Within PBE+D3(BJ)-ATM, rock-salt TiN (+1.5% biaxial strain in the (001) plane) is found to have a density of states within about 0.2 eV of the Fermi level of 0.427 states/eV per atom, a mean Fermi velocity of 6.961 10⁵ m/s, an energy relative to the unstrained cell of 8.491 meV/atom and a mean in-plane stress, positive in tension of 9.513 GPa.
Within DFT-r2SCAN, SiC (space group Pmm2) (+2.4% biaxial strain in the (010) plane) is found to have a density of states within about 0.2 eV of the Fermi level of 0.136 states/eV per atom and a mean in-plane stress, positive in tension of 7.591 GPa.
Within DFT-PBEsol, an isolated sheet of vanadium sulfide VS2 (-3% uniaxial strain in its plane, at right angles to a shortest lattice vector) (remark: doubtful) is found to have a density of states within about 0.2 eV of the Fermi level of 0.512 states/eV per atom.
Within AM05, NiRhAsBi (space group P3m1) is found to have a density of states within about 0.2 eV of the Fermi level of 0.684 states/eV per atom and a mean Fermi velocity of 4.992 10⁵ m/s.
Within DFT-r2SCAN, InBP2 (space group P3m1) (on the lattice of GaBP2) is found to have a density of states within about 0.2 eV of the Fermi level of 0.101 states/eV per atom.
In2AlNAs2 (space group P3m1) (at 4.5 GPa) was studied in r²SCAN+rVV10, where its density of states within about 0.2 eV of the Fermi level equals 0.118 states/eV per atom.
the Sr-Pb compound SrPb3 (space group Pm-3m) (+3% biaxial strain in the (111) plane, other dimensions held) was studied in DFT-PBEsol, where its density of states within about 0.2 eV of the Fermi level equals 0.372 states/eV per atom, its energy relative to the unstrained cell equals 14.59 meV/atom and its mean in-plane stress, positive in tension equals 2.481 GPa.
Within DFT-PBEsol, MgCNi3 (space group Pm-3m) (at 9 GPa) is found to have a density of states within about 0.2 eV of the Fermi level of 0.836 states/eV per atom.
the Mn-Pt-Ni compound Mn2PtNi5 (space group Pmmm) was studied in WC, where its density of states within about 0.2 eV of the Fermi level equals 1.108 states/eV per atom, its spin polarisation near the Fermi level equals 15.82 % and its largest spin moment on one atom equals 3.086 μB.
Within DFT-PBEsol, TaNbS5 (space group I4mm) is found to have a density of states within about 0.2 eV of the Fermi level of 0.438 states/eV per atom.
Within DFT-PBE, the palladium nickel silicide PdNiSi2 (space group Pmn2_1) (+1% uniaxial strain along [001]) (remark: doubtful) is found to have a density of states within about 0.2 eV of the Fermi level of 0.250 states/eV per atom.
PtNi2Al3 (space group Fmm2) (-1.2% uniaxial strain along [100]) was studied in DFT-r2SCAN, where its density of states within about 0.2 eV of the Fermi level equals 0.383 states/eV per atom, its energy relative to the unstrained cell equals 1.462 meV/atom and its uniaxial stress, positive in tension equals -2.828 GPa.
the ruthenium lead sulfide RuPbS4 (space group Cmmm) was studied in DFT-PBEsol, where its density of states within about 0.2 eV of the Fermi level equals 0.936 states/eV per atom.
the Fe-Pt-Ni compound Fe2Pt3Ni3 (space group Cmmm) (at 20 GPa) was studied in DFT-PBE, where its density of states within about 0.2 eV of the Fermi level equals 0.833 states/eV per atom, its spin polarisation near the Fermi level equals -53.36 % and its largest spin moment on one atom equals 2.991 μB.
HfTiSi2 (space group Cmmm) was studied in DFT-PBE, where its density of states within about 0.2 eV of the Fermi level equals 0.522 states/eV per atom.
Within PBE+D3(BJ), WReSnSe6 (space group Cm) is found to have a density of states within about 0.2 eV of the Fermi level of 0.340 states/eV per atom.